uncovered (111) face of copper, S atom (bonded to H and C, and to Cu of the surface) of intact adsorbed EtSH, 1.14 nm⁻² coverage; PBEsol ΔSCF on r2SCAN+rVV10 geometries (remark: its lab check passed, but had no case like this); binding energy E$_{b}$ of the sulfur 2p3/2 level with respect to the Fermi energy after calibration to one experimental line: 163.54 eV
Ru(0001), with a quarter layer of O in hcp hollows (2×2), S atom (in F3S, which has no bond to the surface; bonded to 3 F) of reacted SF6 (split into F3S (with no bond to the surface) and 3 × F (on Ru)), coverage 0.99 per nm²; RPBE ΔSCF on r2SCAN+rVV10 geometries (remark: its lab check passed, but had no case like this; other products may be lower; a charge-transfer final state, so the main line may lie higher); binding energy E$_{b}$ of the sulfur 2p3/2 level with respect to the Fermi energy after calibration to one experimental line: 168.20 eV
hydroxylated m-HfO$_{2}$($\bar{1}$11) slab with 2.3 singly coordinated and 2.3 bridge-bonded OH groups per nm² of surface, S atom (bonded to 2 C, and to Hf of the surface) of intact adsorbed thiophene, 0.76 nm⁻² coverage; PBEsol ΔSCF on r2SCAN+rVV10 geometries (remark: its lab check passed, but had no case like this); S 2p3/2 core ionization energy (relative to the vacuum level of the surface with no adsorbate, calibrated using one experimental peak): 169.38 eV